At the rev-vdW-DF2 level, solid W(C5Me5)(CH2SiMe3)O2 (CH2SiMe3 has SMILES C[Si](C)(C)[CH2-]) (molecular crystal, space group Pnma, 4 formula units per primitive cell) (remark: this method missed its lab check on differences between like compounds; this functional's sublimation energies depend on the pseudopotentials) shows a static sublimation energy (no vibrations) of 129.3 kJ/mol, a sublimation enthalpy at 298 K (estimated as the static energy minus 2RT) of 124.3 kJ/mol, an energy to separate the crystal into unrelaxed molecules of 139.0 kJ/mol and an energy change of a free molecule on relaxing from its shape in the crystal of -9.7 kJ/mol.

At the r2SCAN-D4//rev-vdW-DF2 level, the sublimation Ga2(C7H17N2O)2(Me)4(s) → Ga2(C7H17N2O)2(Me)4(g) (C7H17N2O has SMILES CN(C)CC([O-])CN(C)C) (molecular crystal, space group P-1, 1 formula unit per primitive cell, hypothetical packing copied from the In analogue, an ordered model of a disordered crystal) (remark: the same calculation in rev-vdW-DF2 missed its lab check on differences between like compounds) shows a static sublimation energy (no vibrations) of 129.1 kJ/mol, a sublimation enthalpy at 298 K (estimated as the static energy minus 2RT) of 124.2 kJ/mol and a D4 dispersion part of the static sublimation energy of 91.8 kJ/mol.

According to r2SCAN+rVV10//rev-vdW-DF2, solid In(hfac)3 (molecular crystal, SG P21/c, 4 f.u./primitive cell, hypothetical packing modeled on the Cr analog) (remark: the same calculation in rev-vdW-DF2 missed its lab check on differences between like compounds) has a static sublimation energy (no vibrations) of 154.6 kJ/mol and a sublimation enthalpy at 298 K (estimated as the static energy minus 2RT) of 149.7 kJ/mol.

At the r2SCAN-D4//rev-vdW-DF2 level, the sublimation WOCl4(s) → WOCl4(g) (chain structure, space group I4, 1 formula unit per primitive cell) (remark: the same calculation in rev-vdW-DF2 missed its lab check on differences between like compounds) shows a static sublimation energy (no vibrations) of 97.6 kJ/mol, a sublimation enthalpy at 298 K of 92.9 kJ/mol and a D4 dispersion part of the static sublimation energy of 40.6 kJ/mol.

At the PBE0-D4//rev-vdW-DF2 level, the sublimation 1/3 Ga3(NMe2)3H6(s) → GaC2H8N(g) (crystal of discrete molecules packed in P21/c, 4 f.u. in the primitive cell) (remark: the same calculation in rev-vdW-DF2 missed its lab check on differences between like compounds) shows a static sublimation energy (no vibrations) of 136.9 kJ/mol and a sublimation enthalpy at 298 K of 130.4 kJ/mol.

According to rev-vdW-DF2, Hf(BH4)4 in solid form (molecular crystal (hypothetical), prototype: Zr analogue, space group: P-43m, f.u. per primitive cell: 1) (remark: this method missed its lab check on differences between like compounds; the crystal has an imaginary mode; this functional's sublimation energies depend on the pseudopotentials) has a static sublimation energy (no vibrations) of 65.5 kJ/mol, a sublimation enthalpy at 298 K of 61.3 kJ/mol, an energy to separate the crystal into unrelaxed molecules of 67.6 kJ/mol and an energy change of a free molecule on relaxing from its shape in the crystal of -2.1 kJ/mol.

At the r2SCAN-D4//rev-vdW-DF2 level, the sublimation of Mo2Cl10 (molecular crystal, space group P-1, Z = 1 in the primitive cell) (remark: the same calculation in rev-vdW-DF2 missed its lab check on differences between like compounds; the crystal has an imaginary mode; the crystal's electronic state is unsure) shows a static sublimation energy (no vibrations) of 111.6 kJ/mol, a sublimation enthalpy at 298 K of 106.9 kJ/mol and a D4 dispersion part of the static sublimation energy of 74.0 kJ/mol.

At the rev-vdW-DF2 level, solid La(C11H17)3 (C11H17 has SMILES CCc1c(C)c(C)[c-](C)c1C) (crystal of discrete molecules packed in P-1, 2 f.u. in the primitive cell) (remark: this method missed its lab check on differences between like compounds; this functional's sublimation energies depend on the pseudopotentials) shows a static sublimation energy (no vibrations) of 175.7 kJ/mol, a sublimation enthalpy at 298 K (estimated as the static energy minus 2RT) of 170.8 kJ/mol, an energy to separate the crystal into unrelaxed molecules of 180.6 kJ/mol and an energy change of a free molecule on relaxing from its shape in the crystal of -4.9 kJ/mol.

At the r2SCAN-D4//rev-vdW-DF2 level, solid Hf(C9H13)(C5H5)Cl2 (C9H13 has SMILES CCCCc1ccc[cH-]1) (molecular crystal, space group Pna21, 4 formula units per primitive cell, hypothetical packing copied from the Zr analogue) (remark: the same calculation in rev-vdW-DF2 missed its lab check on differences between like compounds) shows a static sublimation energy (no vibrations) of 111.1 kJ/mol, a sublimation enthalpy at 298 K (estimated as the static energy minus 2RT) of 106.1 kJ/mol and a D4 dispersion part of the static sublimation energy of 63.2 kJ/mol.

At the r2SCAN+rVV10//rev-vdW-DF2 level, the sublimation Y2(C2H12B2N)6(s) → Y2(C2H12B2N)6(g) (C2H12B2N has SMILES [BH3-][N+]([BH3-])(C)C) (molecular crystal, space group Pna21, 4 formula units per primitive cell) (remark: the same calculation in rev-vdW-DF2 missed its lab check on differences between like compounds) shows a static sublimation energy (no vibrations) of 196.5 kJ/mol and a sublimation enthalpy at 298 K (estimated as the static energy minus 2RT) of 191.5 kJ/mol.

According to r2SCAN+rVV10//rev-vdW-DF2, solid Ni(C6H9O2)2 (C6H9O2 has SMILES CC(=O)C(C)=C(C)[O-]) (molecular crystal, space group P-1, Z = 1 in the primitive cell) (remark: the same calculation in rev-vdW-DF2 missed its lab check on differences between like compounds; a free molecule has an imaginary mode) has a static sublimation energy (no vibrations) of 148.5 kJ/mol and a sublimation enthalpy at 298 K of 143.2 kJ/mol.

At the r2SCAN-D4//rev-vdW-DF2 level, the sublimation Cu2(C10H21N2O)2(s) → Cu2(C10H21N2O)2(g) (C10H21N2O has SMILES CC(C)N=C([N-]C(C)C)OC(C)C) (molecular crystal, SG P21/c, 4 f.u./primitive cell, disordered structure treated as ordered) (remark: the same calculation in rev-vdW-DF2 missed its lab check on differences between like compounds) shows a static sublimation energy (no vibrations) of 133.8 kJ/mol, a sublimation enthalpy at 298 K (estimated as the static energy minus 2RT) of 128.8 kJ/mol and a D4 dispersion part of the static sublimation energy of 95.5 kJ/mol.

At the PBE0-D4//rev-vdW-DF2 level, solid Mn(C14H23)2 (C14H23 has SMILES CC(C)c1cc(C(C)C)c(C(C)C)[cH-]1) (molecular crystal, space group P-1, Z = 1 in the primitive cell) (remark: the same calculation in rev-vdW-DF2 missed its lab check on differences between like compounds) shows a static sublimation energy (no vibrations) of 117.2 kJ/mol, a sublimation enthalpy at 298 K (estimated as the static energy minus 2RT) of 112.3 kJ/mol and a D4 dispersion part of the static sublimation energy of 149.7 kJ/mol.

At the r2SCAN-D4//rev-vdW-DF2 level, solid Hf(C16H36N4P2)(Me)2 (C16H36N4P2 has SMILES CC(C)(C)[N-]P1N(C(C)(C)C)P([N-]C(C)(C)C)N1C(C)(C)C) (molecular crystal, space group P212121, 4 formula units per primitive cell, an ordered model of a disordered crystal) (remark: the same calculation in rev-vdW-DF2 missed its lab check on differences between like compounds) shows a static sublimation energy (no vibrations) of 110.7 kJ/mol, a sublimation enthalpy at 298 K (estimated as the static energy minus 2RT) of 105.8 kJ/mol and a D4 dispersion part of the static sublimation energy of 80.7 kJ/mol.

At the r2SCAN-D4//rev-vdW-DF2 level, solid Ti(C6H7N2)2(NMe2)2 (C6H7N2 has SMILES CN=c1cccc[n-]1) (molecular crystal, space group Fdd2, 2 formula units per primitive cell) (remark: the same calculation in rev-vdW-DF2 missed its lab check on differences between like compounds) shows a static sublimation energy (no vibrations) of 115.2 kJ/mol, a sublimation enthalpy at 298 K (estimated as the static energy minus 2RT) of 110.3 kJ/mol and a D4 dispersion part of the static sublimation energy of 80.8 kJ/mol.

At the r2SCAN-D4//rev-vdW-DF2 level, solid Y(C12H19N2)(C5H5)2 (C12H19N2 has SMILES CC(C)N=C([N-]C(C)C)C1=CC=CC1) (crystal of discrete molecules packed in P21/c, 4 f.u. in the primitive cell) (remark: the same calculation in rev-vdW-DF2 missed its lab check on differences between like compounds) shows a static sublimation energy (no vibrations) of 122.5 kJ/mol, a sublimation enthalpy at 298 K (estimated as the static energy minus 2RT) of 117.5 kJ/mol and a D4 dispersion part of the static sublimation energy of 80.1 kJ/mol.